Calculated properties

Crystal, Space group, Theory, Result
C15H19ClO3, P-1, r2SCAN+rVV10, elastic constant C24 0.1 GPa; elastic constant C25 0.1 GPa; elastic constant C26 -2.0 GPa; elastic constant C34 0.9 GPa; elastic constant C35 -0.9 GPa; elastic constant C36 1.9 GPa
MnH10C8O12, P-1, r2SCAN+U+rVV10, elastic constant C11 75.6 GPa; elastic constant C12 43.9 GPa; elastic constant C13 20.4 GPa; elastic constant C22 67.1 GPa; elastic constant C23 29.0 GPa; elastic constant C33 51.3 GPa
C13H21ClO4, #2, r2SCAN+rVV10, elastic constant C11 13.6 GPa; elastic constant C12 10.6 GPa; elastic constant C13 10.5 GPa; elastic constant C22 20.1 GPa; elastic constant C23 6.4 GPa; elastic constant C33 18.6 GPa
Mg8Au2Ga, C2/m, r2SCAN, elastic constant C46 -1.1 GPa
Li2Ta3N5, #12, r2SCAN, elastic constant C46 -3.5 GPa
C9H14AgN3O5, #2, r2SCAN+rVV10, elastic constant C44 6.1 GPa; elastic constant C55 4.1 GPa; elastic constant C66 4.9 GPa; elastic constant C14 -3.5 GPa; elastic constant C15 -0.5 GPa; elastic constant C16 0.6 GPa
MoB3, R-3m, r2SCAN, elastic constant C11 626 GPa; elastic constant C12 101 GPa; elastic constant C13 162 GPa; elastic constant C33 433 GPa; elastic constant C44 256 GPa; elastic constant C14 10.5 GPa
Sr2PtZn, #160, r2SCAN+rVV10, elastic constant C11 68.1 GPa; elastic constant C12 36.7 GPa; elastic constant C13 12.6 GPa; elastic constant C33 32.3 GPa; elastic constant C44 6.3 GPa; elastic constant C14 2.4 GPa
C10H9BrO5, #2, r2SCAN+rVV10, elastic constant C44 5.5 GPa; elastic constant C55 3.6 GPa; elastic constant C66 3.5 GPa; elastic constant C14 2.2 GPa; elastic constant C15 1.1 GPa; elastic constant C16 -1.8 GPa
Ca3Bi2O, #63, r2SCAN+rVV10, elastic constant C11 86.2 GPa; elastic constant C12 24.9 GPa; elastic constant C13 21.8 GPa; elastic constant C22 103 GPa; elastic constant C23 20.0 GPa; elastic constant C33 88.1 GPa
VW4Mo, C2/m, r2SCAN, elastic constant C46 0.4 GPa
ScNiPdGa, #216, r2SCAN, elastic constant C11 174 GPa; elastic constant C12 127 GPa; elastic constant C44 55.5 GPa